[ωB97X-D3(BJ)] gaseous HfCl(NMe2)3, name: chlorotris(dimethylamido)hafnium: zero-point energy correction = 6.723 eV